DFT results

In3KS4 in R-3m | r²SCAN+rVV10 | net magnetization 0.0 μB per atom
Zr2CAs in R-3m | r2SCAN | net magnetization 0.0 μB per atom